First-principles data

Formula & Space group & Method & Elastic stiffness constant C44 [GPa] & Poisson's ratio (Hill) & Polycrystalline longitudinal sound velocity [km/s] & Aggregate shear-wave velocity VS [km/s] & Elastic-constant Debye temperature TD [K] \\
\hline
ZnWN2 & P63mc & PET-OMat-S (machine-learned potential) & 66.04 & 0.286 & 6.306 & 3.454 & 518.3 \\
RbLiPtF6 & P312 & SevenNet-0 (machine-learned potential) & 11.77 & 0.317 & 3.051 & 1.579 & 204.5 \\
potassium metagallate (KGaO2) & P63/mmc & SevenNet-l3i5 (machine-learned potential) & 40.05 & 0.303 & 5.983 & 3.179 & 453.8 \\
Ta2WAl & P4/mmm & PET-OMAD-S (machine-learned potential) & 94.74 & 0.317 & 4.596 & 2.381 & 311.6 \\